Simulation summary

When a C atom (bonded to 3 H and N; C-N 1.46 Å) of intact adsorbed Hf(NEtMe)4 on Ru(0001), with a quarter layer of O in hcp hollows (2×2) (coverage 0.57 per nm²) is calculated with r2SCAN ΔSCF on r2SCAN+rVV10 geometries (remark: not checked against measurements; the hole is probably overscreened in this small cell; a charge-transfer final state, so the main line may lie higher), the core-level C 1s binding-energy shift (relative to C bonded to 3 H and N in gaseous Hf(NEtMe)4, a mean over 4 such atoms, after adding the adsorbate-free surface's work function) is 0.74 eV and the final-state (screening) part of the C 1s shift (relative to C bonded to 3 H and N in gaseous Hf(NEtMe)4, a mean over 4 such atoms, after adding the adsorbate-free surface's work function) is -1.18 eV. We ran ωB97M-V/SMD//B3LYP-D4 on aqueous acid attack by H3O⁺ on cluster-modeled TiO2 (Ti(OH)3-OTi(OH)3) with hydrolytic Ti-O bond rupture (1 M etchant, +3 explicit H2O, hydrolytic cleavage) (remark: this method missed its lab check; the change with temperature is unreliable; the metal has fewer neighbors than in many solids, so may react far more easily than its film; the metal may hold too few waters; ωB97M-V's barriers on metals are below measured ones; forms with a further bridge, which can be much lower, were left out) and found that its ΔG‡ at 80 °C (maximum rise in G from the reactants or any prior minimum) is 40.4 kJ/mol, its log10 k (Eyring, per bond, k in s⁻¹, 80 °C, 1 M etchant) is 6.9, its ΔG‡ at 160 °C (maximum rise in G from the reactants or any prior minimum) is 52.9 kJ/mol and its log10 k (Eyring, per bond, k in s⁻¹, 160 °C, 1 M etchant) is 6.6. When the reaction Ru(Me-amd)2(CO)2* → Ru(Me-amd)(CO)2* + Me-amd* on Al-terminated RuAl(100) precovered with 14.9 Al per nm² (1.61 nm² cell, Me-amd: N,N'-dimethylacetamidinate) is calculated with rev-vdW-DF2 (remark: this method missed its lab check on clean surfaces' barriers; the surface itself rearranges; the layer is metastable; DFT didn't follow the whole path), the ETS − EIS, with the adsorbed reactant as initial state is 0.66 eV and the ETS relative to the gas-phase reactant is -1.57 eV. When interstitial O in amorphous Ga-Zn oxide (Ga:Zn = 5:1) (at a site where it rests at charge 0 as a peroxide ion, with O bonded to Ga at 1.92 Å, Ga at 2.02 Å, and O bonded to Zn at 1.99 Å, Ga at 2.05 Å, Fermi level at the conduction band minimum, against ½O2) is calculated with HSE06 hybrid DFT (remark: a learned potential made the glass; not checked against measurements, and a related check on crystals missed; one site in one model), the formation energy of the defect in the 0 charge state is 1.57 eV and the formation energy of the defect in the -2 charge state is -2.24 eV. When the Si–N bond-breaking step in the wet etching of SiCN (modeled by the Si(CH3)(OH)2-NHSiH3 cluster) by aqueous HF with H3PO4 (3 more waters included explicitly, 1 mol dm⁻³ etchant with its components already associated, proceeds associatively) is calculated with ωB97M-V/C-PCM//B3LYP-D4 (remark: this method missed its lab check), the Gibbs free energy of the reactant complex relative to the separated reactants at 25 °C is 16.4 kJ/mol, the Gibbs free energy difference ΔG at 25 °C of transition state 1 (Si-F formation accompanied by H transfer) with respect to the sum of the isolated reactants is 34.8 kJ/mol, the ΔG of the adduct intermediate with respect to the separate reactants at 25 °C is -1.3 kJ/mol, the ΔG_TS2 relative to the free reactants (Si-N breaking, T = 25 °C) is 2.2 kJ/mol and the Gibbs energy ΔG of the post-reactive complex relative to the reactants at infinite separation (25 °C) is -49.6 kJ/mol. We ran HSE06 hybrid DFT on the Cd-Li pair (Cd_Ga–Li_i) in wurtzite gallium nitride [P63mc, no. 186] (charge +1, spin 1/2, about Cs symmetry, nucleus: Ga with 4 N at 1.92 to 2.00 Å and 1 Li at 2.41 Å, 5.25 Å from the atom with the most spin, mean of 2 alike) and found that its ⁶⁹Ga nuclear quadrupole coupling eQV_zz/h is 16.9 MHz, its EFG asymmetry (Vxx − Vyy)/Vzz is 0.64, its N↑ − N↓ in the atom's Voronoi cell is 0.001 electrons, its local s-channel spin population (PAW-sphere projection) is -0.001 electrons, its p-projected spin magnetization within the atom's PAW sphere is 0.002 electrons and its d-orbital spin population in the atom's PAW sphere is 0.003 electrons. When the B-N pair (BSi–NO) in hafnon (hafnium silicate) (charge +3, spin 1/2, about C1 symmetry, nucleus: Hf with 8 O at 2.00 to 2.43 Å, 3.32 Å from the atom with the most spin) is calculated with DD-PBE0 on HSE06 geometries, the N↑ − N↓ in the atom's Voronoi cell is 0.014 electrons. We ran DD-r2SCAN on Cr on the Sn site (CrSn) in rutile tin dioxide (global-minimum configuration found for each charge state) (remark: the supercell may bias an open shell's anisotropy; not checked against measurements) and found that its slope of the defect formation energy versus biaxial strain in the (001) plane (tensile positive) for charge state 0 is 127 meV/% and its dE_f/dε (uniaxial stress ∥ [100], tensile ε > 0, q = 0) is 25 meV/%. We ran ωB97M-V/SMD//B3LYP-D4 on the aqueous cleavage of the Si-Si bond of Si(OH)3-SiH2PH2 (a cluster model of phosphorus-doped silicon) by HF (associative pathway, 3 additional explicit waters, etchant concentration 1 mol/L) (remark: this method missed its lab check) and found that its gas-phase electronic contribution to ΔG‡ at 25 °C is -0.2 kJ/mol, its continuum solvation correction ΔΔG_solv to the free-energy barrier at 25 °C is 10.5 kJ/mol, its zero-point vibrational energy (ZPVE) contribution to the Gibbs energy of activation at 25 °C is 10.6 kJ/mol, its thermal enthalpy term in the activation free energy at 25 °C is -3.2 kJ/mol and its −TΔS‡ at 25 °C is 58.4 kJ/mol. When Ir diffusion by exchange with a vacancy in niobium trialuminide (NbAl3) [I4/mmm, no. 139] (Al-site species + V_Al pair, chemical-potential range cut off by elemental precipitation or spontaneous vacancies, stability against other compounds not imposed) is calculated with RPBE on r2SCAN geometries (remark: the same calculation in r2SCAN missed its lab check; diffusion in real samples may be far faster), the Q with thermal equilibrium vacancies (Nb-rich limit) is 3.44 eV and the Q with thermal equilibrium vacancies (Al-rich limit) is 4.00 eV. When an N atom (bonded to 4 Ga at 1.93 to 1.97 Å; 3.2 Å from the defect's centre; 3.6 Å into the GaN from the interface at the N face (000-1) of GaN) at an N vacancy (charge +1; 3.6 Å into the GaN from the interface at the N face (000-1) of GaN) in a stack of pseudomorphic Al0.25Ga0.75N layer on a GaN(0001) substrate is calculated with HSE06 hybrid DFT (remark: one small model of the interface; the alloy is an ordered stand-in), the IAO-derived net atomic charge q(N) in the ground state is -0.84 e. When Pca2₁ Hf0.5Zr0.5O2 with 3.12% Sr on cation sites, compensated by vacancies on 1.56% of O sites ((111) film biaxially strained by +1%, one Zr16Hf15SrO63 SQS, P reversal in 32 f.u., lowest path found, path unconstrained) is calculated with HSE06 on r2SCAN+rVV10 geometries (remark: not checked against measurements), the energy barrier for polarization reversal is 33.0 meV per formula unit. When Co on the Ti site (CoTi) in tetragonal strontium titanate (charge -2, spin 3/2, about Ci symmetry, nucleus: Co with 6 O at 2.05 Å, part of the defect and with the most spin) is calculated with r2SCAN on HSE06 geometries (remark: not checked against measurements; some of the distortion may be the host's own), the quadrupolar coupling constant CQ of ⁵⁹Co is 106 MHz. When In on the Hf site (InHf) in o-hafnium oxide [Pca21, no. 29] (-2 charge state, S = 1/2, symmetry close to C1) is calculated with DD-PBE0 on HSE06 geometries (remark: this charge is never the stable one; the electron may be partly the host's own), the summed spin population Σρ(Hf) is 0.13 electrons, the summed spin population Σρ(In) is 0.42 electrons and the summed spin population Σρ(O) is 0.44 electrons. When a slab model of the orthorhombic Pca21 Hf0.5Zr0.5O2 (111) surface (free-standing, 6 cation layers) (polar axis c, Hf and Zr in alternate planes, with 1 × (OH⁻ added on the positive face and H⁺ added on the negative face), doped with 2 Y for Hf and 1 O vacancy per 45 Å² cell, dopants in the outermost cation layer at the polarization's positive face) is calculated with r2SCAN+rVV10 (remark: not checked against measurements; includes a lasting rearrangement of the host), the avg. effective CN of Y is 6.05, the mean Y–ligand bond length is 2.298 Å, the mean net atomic charge of Y from Bader analysis is 2.25 e, the shortest Y–Y distance is 3.51 Å, the separation of the closest Y–V_O pair is 3.48 Å and the average change in host bond vectors far from the dopant sites is 0.00 Å. When boron arsenide (BAs) [F-43m, no. 216] (strained along the (111) plane normal, no lateral cell relaxation) is calculated with r2SCAN meta-GGA, the in-plane normal stress component parallel to [1-10] at the stress maximum (positive if tensile) is 2.18 GPa, the in-plane normal stress σ ⊥ [1-10] at σ_max (+ for tension) is 2.18 GPa, the minimum B–As distance at maximum stress among atoms that are neighbors in the unstrained crystal is 2.09 Å and the longest B-As distance at maximum stress among pairs that are neighbours in the undeformed lattice is 2.43 Å. We ran DFT (PBEsol) on a (110) SrTiO3/SrHfO3 perovskite SL (period of 1 + 3 cation layers, stress-free P21 structure, a ≤ b in pseudocubic notation) (remark: not checked against measurements; omits the quantum motion that keeps real SrTiO3 non-polar) and found that its polar displacement parallel to a averaged over titanium sites is 0.000 Å, its mean polar displacement Δ_Ti along b is 0.000 Å and its average polar displacement of Ti along c is 0.166 Å. We ran PBEsol ΔSCF on r2SCAN+rVV10 geometries on an N atom (bonded to 2 H and C, and to La of the surface; donating 2 H bonds to O) of intact adsorbed aniline on pristine hexagonal La2O3(0001) (surface coverage 0.83 nm⁻²) (remark: not checked against measurements; a little less sure, as it converged slowly) and found that its N 1s core-level shift (CLS) referenced to N bonded to 2 H and C in a free aniline molecule is -1.25 eV. When an ordered monolayer of the sulfonic acid C8H18O3S (R-SO3H → RSO3* + H*, R = octyl, H* on a surface anion) on adsorbate-free rutile-type TiO2(110) (Γ = 5.23 molecules nm⁻², 2/cell) is calculated with BEEF-vdW on rev-vdW-DF2 geometries (remark: not checked against measurements; sensitive to the slab's thickness; not every molecule is bonded to the surface; protons moved, so the layer isn't quite the equation's product), the reaction energy per molecule relative to the uncoated surface and gas-phase molecules (negative = favorable) is -1.59 eV. We ran r2SCAN meta-GGA on dissolved Ti in niobium disilicide (NbSi2) [P6222, no. 180] (chemical potentials bounded by the elemental phases or spontaneous vacancy formation, competing compounds not considered) (remark: not checked against measurements) and found that its equilibrium interstitial diffusion activation energy Q in the Nb-rich limit, measured from its lowest-energy site is 4.34 eV and its equilibrium interstitial diffusion activation energy Q in the Si-rich limit, measured from its lowest-energy site is 5.95 eV. When Cl:CdSe in the wurtzite (P6₃mc) phase at [Cl] = 1.1×10²¹ cm⁻³ (6.25% of the Se sites) (periodically repeated neutral impurity, at the pure host's r2SCAN+rVV10 lattice constants, SOC not included) is calculated with LAK on r2SCAN geometries (remark: the same calculation in HSE06 missed its lab check), the computed bandgap shift of the undoped host with the same number of added electrons and a uniform compensating background is -0.008 eV, the optical gap widening in a charged cell of the undoped host with as many extra electrons and a uniform positive background is 1.495 eV, the optical effective mass for the same electron doping modelled by a uniform neutralising background instead of dopants is 0.472 m0 and the unscreened ħω_p (undoped host, same electron count, jellium background) is 1.79 eV. When the aqueous cleavage of the Ge-Si bond of Ge(OH)3-SiH3 (a cluster model of SiGe) by acid hydrolysis with H3O⁺ (3 further explicit waters, etchant at 1 mol/L, dissociative path) is calculated with ωB97M-V/SMD//B3LYP-D4 (remark: this method missed its lab check; probably too high, as the hydronium must stay beside the bond), the electronic energy change on forming the reactant complex from the isolated reactants is -46.5 kJ/mol, the electronic energy of the first transition state relative to the separated reactants (Ge-Si breaks and H transfer) is 170.5 kJ/mol, the electronic energy of the intermediate relative to the separated reactants (with the bond broken and nothing in its place) is 108.2 kJ/mol and the electronic energy ΔE of the product complex referenced to the free reactants is -41.3 kJ/mol. We ran DD-r2SCAN on the Al-Al pair (AlSi–AlSi) in 4H-silicon carbide [P63mc, no. 186] (global-minimum configuration found for each charge state) (remark: the pair may not be bound; not checked against measurements) and found that its min eig(Pij), elastic dipole tensor, q = -2, EF − E_VBM = 0 (positive for expansion) is 9.0 eV, its intermediate principal value of the force dipole tensor (elastic dipole, positive for dilation of the crystal) in the -2 charge state, EF at the valence band top is 9.2 eV and its elastic dipole tensor, max. principal value (q = -2, EF at VBM, > 0 for expansion) is 16.0 eV. We ran r2SCAN+rVV10 on rutile TiO2 codoped with 1 In_Ti and 1 F_O per 16 f.u. (most stable of the configurations tested, unstressed, monoclinic Cm) (remark: not checked against measurements) and found that its O weight at the valence band maximum (VBM) is 0.97 and its normalized projection of the CBM onto Ti atoms is 0.96.